Computed values

Crystal & Case & Theory & Remark & Result \\
\hline
amorphous InGaZnO$_{4}$ surface with OH at an areal density of 6.9 nm⁻² & I atom (bonded to In of the surface; accepting 2 H bonds from O) of reacted SiH2I2 (split into SiH2 (on O), I (on Zn) and I (on In)), coverage 0.86 per nm² & r²SCAN+rVV10 & one small patch, and a learned potential made the glass; the surface is metastable, as it has a lower form; other products may be lower & I–In bond length to the surface 2.74 Å; shortest H-bond length H···A (accepted from O) 2.87 Å; vertical distance above the highest heavy atom of the adsorbate-free surface 0.9 Å \\
α-cristobalite SiO2(101) with 4.9 single silanols per nm² & reaction Ga-O-H* + Hf(NMe2)4 → Ga-O-Hf(NMe2)3* + HNMe2 (next cycle's ligand exchange; following O-H* + GaMe3 → O-GaMe2* + CH4 and then O-GaMe2* + H2O → O-GaMe(OH)* + CH4 and then O-GaMe(OH)* + H2O → O-Ga(OH)2* + CH4; the grafted Ga is bonded to one O and one OH of the surface), 1.63 nm² cell & r²SCAN+rVV10 & not checked against measurements; other bonds change too & ΔE$_{rxn}$ from the separated reactants to the separated products -1.32 eV; pre-desorption reaction energy, from separated reactants to adsorbed products -3.03 eV; E$_{des}$ (product) 1.70 eV \\